| Crystal | System | Theory | Remark | C_Q(¹⁷O) [MHz] |
|---|---|---|---|---|
| amorphous phase of InGaZnO4 (270 K/ps quench) | O atom (bonded to 1 In, 1 Ga and 2 Zn at 1.84 to 2.20 Å), pristine, quenched model 2 | r2SCAN with semicore states | such values missed their lab check; a learned potential made the glass | -3.03 |